Calculated properties

Crystal  Space group  System  Theory  Result
BAl4P4As  R3m  -  PET-OMat-S (machine-learned potential)  minimum optical phonon frequency ω_min at the Γ point (imaginary modes negative) 59.33 cm⁻¹
Ge2Sn2STe3  P4mm  -  LAK  heat of formation -0.1 eV/atom
Ti2Nb4Mo8AlAg  No. 12  -1.6% strain applied along the [100] axis  GGA-PBEsol  volume per atom 16 Å3/atom
CuAg2Se  No. 12  -  r²SCAN  near-Fermi-level density of states (DOS, window half-width ≈ 0.2 eV) 0.192 states/eV per atom